the reaction AlH(CH3)2Cl* → AlH(CH3)Cl* + CH3* on Al-terminated θ-CuAl2(001)
functional: harmonic transition-state theory on optB88-vdW//rev-vdW-DF2
remark: the same calculation in rev-vdW-DF2 missed its lab check on barriers
log10(k_rev/s⁻¹) at 300 °C, per site at unit coverages: 6.5

the reaction CH3C(CH3)O* + O* → CH3C(CH2)O* + OH* on Cu(111)
functional: harmonic transition-state theory on optB88-vdW//rev-vdW-DF2
remark: the same calculation in rev-vdW-DF2 missed its lab check on barriers
log10(k_rev/s⁻¹) at 300 °C, per site at unit coverages: 10.5

the reaction Ti(N(CH3)2)2Cl2* + AlH2* → Ti(N(CH3)2)2Cl* + AlH2Cl* on Al-terminated γ-TiAl(110)
functional: harmonic transition-state theory on RPBE//rev-vdW-DF2
remark: a bond is so stretched that an adsorbate may be little more than its pieces
log10(k_rev/s⁻¹) at 300 °C, per site at unit coverages: 2.9

dissociation of adsorbed WOCl into WCl* and O* on Si-terminated t-WSi2(112) (tetragonal)
functional: harmonic transition-state theory on optB88-vdW//rev-vdW-DF2
remark: the same calculation in rev-vdW-DF2 missed its lab check on barriers; the surface itself rearranges; a much lower path may exist
log10(k_rev/s⁻¹) at 300 °C, per site at unit coverages: 2.3

the reaction AlH(CH3)2* → Al(CH3)2* + H* on Al/Ir-terminated IrAl(110)
functional: harmonic transition-state theory on rev-vdW-DF2
remark: this method missed its lab check on barriers; it probably has a faster way to split
log10(k_rev/s⁻¹) at 300 °C, per site at unit coverages: 11.2
log10 of the reactive sticking coefficient at 300 °C: 0.0

elementary step NbCl2* + * → NbCl* + Cl* on NbSi2(10-12) with Si termination
functional: harmonic transition-state theory on r2SCAN+rVV10//rev-vdW-DF2
remark: the same calculation in rev-vdW-DF2 missed its lab check on barriers; the saddle has no imaginary mode on a rigid slab
log10(k_rev/s⁻¹) at 300 °C, per site at unit coverages: 8.1

the reaction Ti(CH3)* → Ti(CH2)* + H* on Al-terminated Al3Ti(110)
functional: harmonic transition-state theory on RPBE//rev-vdW-DF2
remark: the program warned about an electronic state; the barrier may be too low, as DFT didn't follow the whole path
log10(k_rev/s⁻¹) at 300 °C, per site at unit coverages: 8.9

dissociation of Ta(NH)I3* into Ta(NH)I2* and I* on N-terminated ε-TaN(10-11)
functional: harmonic transition-state theory on r2SCAN+rVV10//rev-vdW-DF2
remark: the same calculation in rev-vdW-DF2 missed its lab check on barriers; an earlier saddle may be higher; a reactant or product has no intact minimum
log10(k_rev/s⁻¹) at 300 °C, per site at unit coverages: 5.1